Ge2SiP4 [I-42m] by r2SCAN+rVV10 => atomic volume 20 A^3/atom
Mn2FeIr [P3121] by r2SCAN => crystal density 11.08 g cm⁻³, energy above the convex hull of competing phases 84 meV/atom, cohesive energy 4.78 eV/atom, DOS at the Fermi level 0.60 per eV per atom
Tl3FeI5 [Ibam] by r2SCAN+U+rVV10 => total magnetic moment per atom 0.0 μ_B/atom
Sr2Mg3O5 [Cmcm] by r2SCAN => heat of formation -2.9 eV/atom
K4Fe3AlO8 [Cc] by r2SCAN+U => stabilisation energy of spiral magnetic order with respect to the lowest-energy collinear order 6.2 meV per magnetic atom, turn angle per unit length of the magnetic spiral 201 ° per nm, spin-spiral period 18 Å, angle away from parallel or antiparallel alignment for the spiral's nearest rotating spins 77 °
Mg7NiMn6O14 [P4mm] by r2SCAN+U => shear modulus G 93 GPa, elastic modulus 235 GPa
Mn2AsTe [I4/mmm] by r2SCAN => computed lowest direct bandgap 0.59 eV
Mn2Fe2AlB4 [Immm], (121) surface by PBEsol => electron work function 5.1 eV
SrTi3Ag5 [P21/m] by r2SCAN => crystal density 7.30 g cm⁻³, energy above the convex hull of competing phases 137 meV/atom, cohesive energy 3.35 eV/atom, DOS at the Fermi level 0.54 per eV per atom
Pt13Cu19 [Fm-3m] by r2SCAN => crystal density 14.84 g cm⁻³, energy above the convex hull of competing phases 34 meV/atom, cohesive energy 4.76 eV/atom, DOS at the Fermi level 0.49 per eV per atom
Sr3Cr2O6 [I4/mmm] by r2SCAN+U (remark: the magnetic order is undecided) => total magnetic moment per atom 0.0 μ_B/atom
ZnGaAlAs2S [P3m1] by HSE06 => atomic volume 22 A^3/atom
MoTcP2 [P-6m2] by PBEsol => heat of formation -0.7 eV/atom
(01-18)-oriented Co3Cu5 surface [R-3m] by PBEsol => specific surface energy 2.0 J/m2
AlTa3N6 [R3] by r2SCAN => heat of formation -1.2 eV/atom
Co3Pd5O8 [R-3m] by r2SCAN => heat of formation -0.9 eV/atom
antifluorite Na2O by SCAN => crystal density 2.50 g cm⁻³ [observed: density = 2.36 g/cm³]
ZrSnSiO6 [C2/m] by r2SCAN+rVV10 => crystal density 5.52 g cm⁻³, energy above the convex hull of competing phases 69 meV/atom, cohesive energy 6.39 eV/atom
NbMn6Al6Si8 [I4/mmm] by r2SCAN => heat of formation -0.3 eV/atom
KV3Te3 [P21/m], spin-unpolarized by r2SCAN+rVV10 => atomic volume 25 A^3/atom
MgB2C2 [Pnnm] by r2SCAN => bulk modulus 238 GPa
Th2MnFeCo2Si4 [P-4m2] by r2SCAN => stabilisation energy of spiral magnetic order with respect to the lowest-energy collinear order 0.0 meV per magnetic atom, turn angle per unit length of the magnetic spiral 0 ° per nm, angle away from parallel or antiparallel alignment for the spiral's nearest rotating spins 0.00 °
Mn2TiO5 [Cc] by r2SCAN+U (remark: not an altermagnet) => spin polarisation of the current along its most favourable direction 0.00 %, maximum altermagnetic splitting ΔE_max 0.00 eV, mean altermagnetic spin-splitting energy ⟨ΔE⟩ 0.000 eV
TiWS4 [P-3m1] by r2SCAN+rVV10 => crystal density 5.38 g cm⁻³, energy above the convex hull of competing phases 36 meV/atom, cohesive energy 5.45 eV/atom, DOS at the Fermi level 0.09 per eV per atom
Mn2Fe3Ge [P63/mmc] by r2SCAN => heat of formation 0.0 eV/atom
ScBi3As4 [P3m1] by r2SCAN+rVV10 => atomic volume 26 A^3/atom
Rh3CuAl4 [P4/mmm] by r2SCAN => computed band-gap energy 0.0 eV
NaSrAuHgAs2 [P3m1] by r2SCAN+rVV10 => heat of formation -0.7 eV/atom
Zn4CO [P1] by r2SCAN => atomic volume 13 A^3/atom
(11-26)-oriented Al4TiO8 surface [R-3m] by r2SCAN (remark: perhaps lowered by a distortion) => specific surface energy 0.9 J/m2
Sr3O2 [P4/mmm] by r2SCAN => maximum local magnetic moment 0.05 Bohr magnetons, magnetic polarization J 0.00 T, magnitude of the spin polarisation of the Fermi-level density of states 40 %, energy of the lowest non-ferromagnetic order relative to the ferromagnetic state 15 meV per magnetic atom
Cr2InAs3 [Immm] by r2SCAN+rVV10 => atomic volume 19 A^3/atom